Simulation summary

| Formula | Space group | System | Method | Result |
|---|---|---|---|---|
| Bi2Ge3O9 | P63/m | - | r²SCAN with the gap of HSE06, with independent particles | thin-film extinction coefficient (k) at λ = 633 nm 0.00; optical constant n of the film at a wavelength of 633 nm 1.90 |
| orthorhombic LaGeBi | Cmcm, #63 | pair: Bi Ge | a learned potential, in random cells that it relaxed and DFT didn't | E_ord (MLIP energies, cells relaxed with the MLIP and not DFT) 80 meV/atom |
| tetragonal double perovskite Sr2GaSbO6 | - | - | r²SCAN+U | net spin moment 0.0 μ_B/atom |
| orthorhombic Sr3InP3 | Pnma, #62 | - | r²SCAN+rVV10, without spin-orbit coupling, over all directions | electron effective mass 0.37 mₑ |
| Nb3GaC2 | P63/mmc | (10-12) surface | r2SCAN | surface energy per unit area 2.3 J/m2 |
| orthorhombic Rb2BaO2 | Pbcn, #60 | - | r2SCAN | computed energy gap 1.8 eV |
| tetragonal Ag3SnTe4 | I-42m, #121 | - | r²SCAN+rVV10 | G 9 GPa; Young's modulus E 25 GPa |
| orthorhombic MgZn2Te3 | Imm2, #44 | - | strained cells' stresses (r²SCAN+rVV10) | longitudinal elastic stiffness given to AMSET 73 GPa |
| trirutile magnesium antimonate | - | (110) facet | r2SCAN | surface energy per unit area 1.4 J/m2 |
| trigonal KFeMo2O8 | P-3m1, #164 | - | r²SCAN+U | volume 17 Å^3/atom |
| orthorhombic LaScO3 | Pnma | gap: HSE06, wavelength: 589, thickness: 500 | r²SCAN with independent particles and HSE06's gap, where absorption reaches 1 per μm | photon energy at α = 1 × 10⁴ cm⁻¹ 6.05 eV |
| hexagonal Mg3Ag | P63/mmc, #194 | (20-21) facet | r2SCAN | surface energy per unit area 0.8 J/m2 |